Simulation summary

Q: What does ωB97M-V/SMD//B3LYP-D4 give for aqueous-phase silicon–nitrogen bond scission by two HF in silicon nitride modeled as the Si(OH)F₂-NHSiH₃ cluster (associative route in 1 M pre-associated etchant with 3 extra explicit solvent waters) (remark: this method missed its lab check; the change with temperature is unreliable; ωB97M-V's Si-N barriers are far below those from measured etch rates)?
A: The Gibbs energy barrier at 80 °C (largest rise from the reactants or any minimum reached first) is 49.7 kJ/mol and the log10 of the Eyring rate per bond in s⁻¹ (80 °C, 1 mol/L of preassociated etchant) is 5.5.

Task: estimate the ωB97M-V/SMD//B3LYP-D4 result for the aqueous-phase H₂O₂ oxidation of the Si(SiH₃)(OH)₂-SiH₃ cluster model of Si at its Si-Si bond (oxidation in a single concerted step, etchant 1 M, no additional explicit water) (remark: this method missed its lab check; the change with temperature is unreliable; probably too high, as this functional overestimates saddles with a long O-O bond).
Answer: Gibbs energy barrier at 80 °C (largest rise from the reactants or any minimum reached first) 142.7 kJ/mol and log10 of the Eyring rate per bond in s⁻¹ (80 °C, 1 mol/L of etchant) -8.2

Q: What does ωB97M-V/SMD//B3LYP-D4 give for the aqueous cleavage of the Ge-H bond of GeH(SiH3)2-H (a cluster model of SiGe) by F⁻ with NH4⁺ (3 further explicit waters, etchant at 1 mol/L, its parts already together, direct path with no adduct) (remark: this method missed its lab check; the change with temperature is unreliable; ωB97M-V's barriers for Ge and SiGe are far above those from measured etch rates)?
A: The Gibbs energy barrier at 80 °C (largest rise from the reactants or any minimum reached first) is 155.7 kJ/mol and the log10 of the Eyring rate per bond in s⁻¹ (80 °C, 1 mol/L of preassociated etchant) is -10.2.

Q: What does ωB97M-V/SMD//B3LYP-D4 give for the H₃PO₄-promoted aqueous-phase hydrolysis of the Si-O linkage in the Si(GeH₃)₃-OH cluster representing SiGe (3 extra explicit H2O, [etchant] = 1 M, associative pathway) (remark: this method missed its lab check; the change with temperature is unreliable)?
A: The Gibbs energy barrier at 80 °C (largest rise from the reactants or any minimum reached first) is 88.0 kJ/mol, the log10 of the Eyring rate per bond in s⁻¹ (80 °C, 1 mol/L of etchant) is -0.2, the Gibbs energy barrier at 160 °C (largest rise from the reactants or any minimum reached first) is 104.6 kJ/mol and the log10 of the Eyring rate per bond in s⁻¹ (160 °C, 1 mol/L of etchant) is 0.3.

Q: What does ωB97M-V/SMD//B3LYP-D4 give for the aqueous cleavage of the Si-O bond of SiF3-OAl(OH)2(H2O) (a cluster model of a silicate of Al) by HF with H3O⁺ (3 further explicit waters, etchant at 1 mol/L, its parts already together, associative path) (remark: this method missed its lab check; the change with temperature is unreliable; the metal has fewer neighbors than in many solids, so may react far more easily than its film; the metal may hold too few waters; forms with a further bridge, which can be much lower, were left out)?
A: The Gibbs energy barrier at 80 °C (largest rise from the reactants or any minimum reached first) is 45.7 kJ/mol and the log10 of the Eyring rate per bond in s⁻¹ (80 °C, 1 mol/L of preassociated etchant) is 6.1.

Q: What does ωB97M-V/SMD//B3LYP-D4 give for the aqueous cleavage of the Si-O bond of Si(CH3)(OH)2-OSi(OH)3 (a cluster model of a low-k organosilicate) by OH⁻ with N(CH3)4⁺ (3 further explicit waters, etchant at 1 mol/L, its parts already together, associative path) (remark: this method missed its lab check; the change with temperature is unreliable)?
A: The Gibbs energy barrier at 80 °C (largest rise from the reactants or any minimum reached first) is 65.5 kJ/mol and the log10 of the Eyring rate per bond in s⁻¹ (80 °C, 1 mol/L of preassociated etchant) is 3.2.

Task: estimate the ωB97M-V/SMD//B3LYP-D4 result for the aqueous cleavage of the Si-Sb bond of SiF3-SbH2 (a cluster model of antimony-doped silicon) by HF (3 extra explicit H2O, [etchant] = 1 M, associative pathway) (remark: this method missed its lab check; the change with temperature is unreliable).
Answer: Gibbs energy barrier at 80 °C (largest rise from the reactants or any minimum reached first) 73.4 kJ/mol and log10 of the Eyring rate per bond in s⁻¹ (80 °C, 1 mol/L of etchant) 2.0

Task: estimate the ωB97M-V/SMD//B3LYP-D4 result for the aqueous cleavage of the Si-C bond of SiF3-CH2NH2 (a cluster model of a low-k film, as made or after a plasma) by OH⁻ (3 further explicit waters, etchant at 1 mol/L, associative path) (remark: this method missed its lab check; the change with temperature is unreliable).
Answer: Gibbs energy barrier at 80 °C (largest rise from the reactants or any minimum reached first) 109.7 kJ/mol and log10 of the Eyring rate per bond in s⁻¹ (80 °C, 1 mol/L of etchant) -3.4

Task: estimate the ωB97M-V/SMD//B3LYP-D4 result for rupture of the silicon–carbon bond of the low-k organosilicate model compound Si(OSiH₃)(OH)₂-CH₃ by the combined action of HF and H₃O⁺ in an aqueous medium (associative route in 1 M pre-associated etchant with 3 extra explicit solvent waters) (remark: this method missed its lab check; the change with temperature is unreliable).
Answer: Gibbs energy barrier at 80 °C (largest rise from the reactants or any minimum reached first) 168.3 kJ/mol and log10 of the Eyring rate per bond in s⁻¹ (80 °C, 1 mol/L of preassociated etchant) -12.0

Q: What does ωB97M-V/SMD//B3LYP-D4 give for the aqueous-phase H₂SO₅ oxidation of the Si(SiH₃)₃-SiH₃ cluster model of Si at its Si-Si bond (concerted oxidation pathway, 3 extra explicit waters, 1 mol L⁻¹ pre-associated etchant) (remark: this method missed its lab check; the change with temperature is unreliable)?
A: The Gibbs energy barrier at 80 °C (largest rise from the reactants or any minimum reached first) is 143.1 kJ/mol, the log10 of the Eyring rate per bond in s⁻¹ (80 °C, 1 mol/L of preassociated etchant) is -8.3, the Gibbs energy barrier at 130 °C (largest rise from the reactants or any minimum reached first) is 152.7 kJ/mol and the log10 of the Eyring rate per bond in s⁻¹ (130 °C, 1 mol/L of preassociated etchant) is -6.9.

Q: What does ωB97M-V/SMD//B3LYP-D4 give for the cleavage of the Si(OH)-Si backbond by NH₂O⁻ in water at a corner of the H-capped Si10 cage model of Si(111) (3 extra explicit H2O, [etchant] = 1 M, associative pathway) (remark: this method missed its lab check; the change with temperature is unreliable)?
A: The Gibbs energy barrier at 80 °C (largest rise from the reactants or any minimum reached first) is 38.9 kJ/mol and the log10 of the Eyring rate per bond in s⁻¹ (80 °C, 1 mol/L of etchant) is 7.1.

Q: What does ωB97M-V/SMD//B3LYP-D4 give for the aqueous cleavage of the Si-F bond of Si(OH)3-F by OH⁻ (no further explicit waters, etchant at 1 mol/L, associative path) (remark: this method missed its lab check; the change with temperature is unreliable; with so few waters the barrier may be far off)?
A: The Gibbs energy barrier at 80 °C (largest rise from the reactants or any minimum reached first) is 57.9 kJ/mol and the log10 of the Eyring rate per bond in s⁻¹ (80 °C, 1 mol/L of etchant) is 4.3.